Formula  Space group  System  Method  Remark  Result
N at the Σ27 (115)[1-10] symmetric tilt grain boundary in fcc Cu  -  interstitial, 3.01 solute atoms per nm²  PBEsol + Landauer transport  the same calculation in r2SCAN missed its lab check on pure metals' clean boundaries; may depend on the cell's size; may not be converged  RA_doped − RA_clean 0.26 fΩ m²; Sharvin-corrected specific resistance 0.381 fΩ m²; mean electron reflectivity 30.1 %; specific Landauer conductance (per unit area) 0.7908 ×10¹⁵ S/m²
a single In adatom on monolayer 1T-ZrS2  -  -  r²SCAN+rVV10  this method missed its lab check on barriers; may depend on the cell and k-mesh  lowest hopping diffusion barrier 0.118 eV
gaseous GaCl(NEtMe)  -  name: chloro(ethylmethylamido)gallium  binary-encounter-Bethe (BEB) theory on G0W0 levels//ωB97X-D3(BJ)  not checked against measurements  electron-impact total ionization cross section (TICS) at 10 eV 0.364 Å²; electron-impact total ionization cross section (TICS) at 12 eV 1.01 Å²; electron-impact total ionization cross section (TICS) at 15 eV 3.01 Å²; electron-impact total ionization cross section (TICS) at 20 eV 7.05 Å²; electron-impact total ionization cross section (TICS) at 30 eV 12.6 Å²; electron-impact total ionization cross section (TICS) at 50 eV 17.0 Å²
a-InGaZnO4 terminated by OH at an areal density of 6.9 nm⁻²  -  band of the scissor of SiH2 bonded to two O (one mode per cell) at the reacting site after the step O-H* + O-SiH2(NEt2)* → (O)2SiH2* + HNEt2 (earlier: SiH2(NEt2)2 binds at O-H and loses NEt2 as HNEt2), 1.2 nm² cell  DFT (PBEsol)  not checked against measurements; one small patch, and a learned potential made the glass; the product may have lower forms  integrated IR absorption intensity per cell, polarised along the surface normal 70 km/mol
second intermediate in the aqueous cleavage of the Si-O bond of Si(OSi(OH)3)F2-OSi(OH)3 (a cluster model of SiO2) by water (helped by H3PO4)  -  3 further explicit waters, etchant at 1 mol/L, associative path; at this point: adduct  B3LYP-D4/C-PCM  -  Si–O(leaving group) distance 1.791 Å
bare NiAl(110)  -  ordered monolayer of the thiol C2H6S (R-SH → RS* + ½ H2, R = ethyl), 4.33 molecules per nm², 1 per cell  optB88-vdW on rev-vdW-DF2 geometries  not checked against measurements  energy of reaction per attached molecule starting from the unfunctionalised substrate and the gas (negative if downhill) -1.26 eV
decomposition of surface-bound Ir(CH2CHCH2)(CO)3 to surface-bound Ir(CH2CCH2)(CO)3 and H on Ir(211) already carrying 5.5 H adatoms per nm²  -  1.82 nm² cell  optB88-vdW//rev-vdW-DF2  the same calculation in rev-vdW-DF2 missed its lab check on clean surfaces' barriers  apparent activation energy relative to the gas-phase reactant -2.66 eV; coverage-induced shift of the transition-state energy from its clean-surface value, both relative to the gas phase 1.12 eV
polar o-HfO2 with 6.25% of the cations replaced by Nd and 1.56% of the O sites left vacant as compensation  -  clamped to the polar phase's (111) plane at +2% biaxial strain, in its own lowest orientation, one quasi-random Hf30Nd2O63 cell  r²SCAN+rVV10  -  CN_eff(Nd) 6.5; average bond distance of Nd to its bonded neighbors 2.363 Å; CN_eff(Hf) 6.5; average bond distance of Hf to its bonded neighbors 2.137 Å; CN_eff(O) 3.3; average bond distance of O to its bonded neighbors 2.144 Å
a-In-Ga-O (cation ratio In:Ga = 1:2)  -  O atom (neighbours Ga at 1.83 Å (which has 4 O), Ga at 1.85 Å (4 O), In at 2.53 Å (6 O); 2.79 Å from the defect) at an O vacancy (charge +2; the missing O was bonded to 1 In and 3 Ga; nearest metals Ga at 1.8 Å, Ga at 2.3 Å, In at 2.8 Å, Ga at 3.2 Å and Ga at 3.5 Å)  r²SCAN with a full core hole  such values missed their lab check; a learned potential made the glass  E_onset(with defect) − E_onset(without defect) for the same atom's O K-edge absorption -0.24 eV; E_centroid(with defect) − E_centroid(without defect) for the same atom's O K-edge absorption -0.05 eV
Rh  Fm-3m, cubic  unsupported (110) film with a thickness of 1.21 nm, made, 9 atomic layers, with 9.8 N atoms/nm² adsorbed in an ordered layer on the top face, 300 K, current along [1-10], by projection on atomic spheres  DFT (r2SCAN)  magnetic here, unlike the bulk, perhaps spuriously; functionals differ widely on its moments  G_layer/G_total (ballistic, layer 6 from the top) 13.0 %; G_layer/G_total (ballistic, layer 7 from the top) 10.0 %; G_layer/G_total (ballistic, layer 8 from the top) 10.6 %; G_layer/G_total (ballistic, layer 9 from the top) 11.4 %
Ru(0001)-(2×2) with 0.25 ML of O in hcp sites  -  S atom (bonded to O and 2 Cl) of intact adsorbed SOCl2, coverage 0.99 per nm²  PBEsol ΔSCF on r²SCAN+rVV10 geometries  at best metastable, as a reacted form is lower  S 2p3/2 binding energy (referenced to the Fermi level, calibrated to one measured line) 165.58 eV
VN  P-6m2, hexagonal  Cd diffusing by the vacancy mechanism, on N's site, paired with a vacancy of N  DFT (r2SCAN)  this method missed its lab check; a structure wasn't relaxed in its final electronic state; an upper bound  E_a for diffusion at constant c_v 2.61 eV
tetragonal GeO2  -  Ag substituting for Ge, charge 0, spin 1/2, about D2h symmetry, nucleus: Ge with 6 O at 1.82 to 1.92 Å, 3.48 Å from the atom with the most spin, mean of 4 alike  r²SCAN on HSE06 geometries  -  e²qQ/h of ⁷³Ge 27.5 MHz; Voronoi atomic spin population ρ 0.002 electrons
polar o-HfO2 with 12.5% of the cations replaced by Y and 3.12% of the O sites left vacant as compensation  -  (111) film at +2% biaxial strain, one quasi-random Hf28Y4O62 cell, uniform polarization reversal through the tetragonal structure  DFT (r2SCAN)  not checked against measurements  barrier height for polarization switching 33.5 meV per formula unit; end-point energy difference of the switching path (final minus initial) at fixed dopant arrangement 28.7 meV per formula unit; c-axis spontaneous polarization, half the polarization change on switching 34.6 μC cm⁻²
Mn diffusion along the coincident-site Rh(111)/Si3N4(0001) heterointerface (β-Si3N4)  -  matched at 25:3 surface cells, rotated by 30°, Si3N4 strained by 2% and 2%  DFT (PBEsol)  the same calculation in r2SCAN missed its lab check; an idealized interface  energy of the segregated solute minus that at its most stable site in bulk Rh -0.26 eV
transfer of one hydrogen atom from CH3CH2I* to the surface, leaving CH3CHI*, on Mo(110) initially covered with 2.3 EtCp groups/nm²  -  1.75 nm² cell  rev-vdW-DF2  this method missed its lab check on clean surfaces' barriers; any barrier to entering the layer is left out; a reactant or product has no intact minimum; further bonds break past the saddle  apparent activation energy relative to the gas-phase reactant 0.26 eV
Cl loss from Ta(CH3)Cl2* to give Ta(CH3)Cl* and Cl* on the N-terminated (10-11) facet of epsilon-TaN  -  -  rev-vdW-DF2  -  TS Ta···Cl distance (bond cleavage) 3.21 Å; transition-state imaginary-mode wavenumber with immobile slab atoms, sign dropped 74 cm⁻¹; transition-state net Bader charge of the adsorbate -0.11 e; zero-point energy correction to the forward activation energy 0.02 eV
ZrSiO4  I41/amd, tetragonal  pair made of the Si vacancy and F substituting for O, charge 0, spin 1/2, about Cs symmetry, nucleus: F with 2 Zr at 2.04 to 2.24 Å, part of the defect, 2.65 Å from the atom with the most spin  r²SCAN on HSE06 geometries  in a test radical the isotropic part was over 25% off the all-electron value  isotropic ¹⁹F hyperfine coupling constant -7.10 MHz; ¹⁹F axial hyperfine parameter (A∥ − a_iso)/2 1.85 MHz
O vacancy near the interface of HfO2/SiO2 on Si(001) (model 2)  -  4.6 Å into the amorphous HfO2 from interface 3, the second interface of SiO2 with HfO2, at a site bonded to 3 Hf, Fermi level at the VBM of Si, against O2 molecules  DFT (r2SCAN)  one site in one model; not converged with the cell's size; not checked against measurements  E^f (q = +1) 6.01 eV
dissociation of adsorbed AlH3(N(CH3)3) into adsorbed AlH3 and adsorbed N(CH3)3 on Al-terminated Ni2Al3(10-11)  -  -  rev-vdW-DF2  the barrier may be too low, as DFT didn't follow the whole path  TS Al···N distance (bond cleavage) 3.23 Å; transition-state imaginary-mode wavenumber with immobile slab atoms, sign dropped 32 cm⁻¹; transition-state net Bader charge of the adsorbate -0.43 e; zero-point energy correction to the forward activation energy -0.10 eV
antiparallel bilayer of GaSe-type AlSe on SnS2 in AbC AccA stacking  -  sites lettered from the bottom, anions in capitals, strained to a common lattice  r²SCAN+rVV10  not checked against measurements  interlayer spacing d (between the facing atomic planes) 3.209 Å; electrostatic potential of the top vacuum region relative to the bottom one 103.3 mV; interlayer C-mode frequency (rigid-layer approximation) 16.6 cm⁻¹; LB mode frequency (rigid-layer approximation) 30.6 cm⁻¹; net electron gain of the top layer from the bottom layer -3.32 ×10¹² cm⁻²
H-decorated B_Si near the interface of SiO2 on Si(001), interface model 2  -  2.8 Å into the Si from interface 1  hybrid DFT (HSE06)  one site in one model; includes a wider rearrangement of the stack; not checked against measurements  ΔE_pass (molecular H2 reference, E_F at Si midgap, negative if exothermic) 0.32 eV
wurtzite AlN  -  pair made of interstitial N and Ge substituting for Al, charge +1, spin 1/2, about Cs symmetry, nucleus: Ge with 4 N at 1.83 to 1.86 Å, part of the defect, 1.83 Å from the atom with the most spin  DD-PBE0 on HSE06 geometries  -  e²qQ/h of ⁷³Ge -20.2 MHz; Voronoi atomic spin population ρ -0.004 electrons
monoclinic HfO2  P21/c  Mg on Hf's site next to interstitial Cu, charge -3, atom: Mg with 7 O at 2.08 to 2.55 Å and 1 Cu at 2.53 Å, part of the defect  PBEsol ΔSCF on r²SCAN geometries  such values missed their lab check, which had only other elements; the frozen core may make Mg's shifts 10 to 20% too large  Mg 2p BE shift referenced to the magnesium-on-hafnium defect with charge -2 -0.04 eV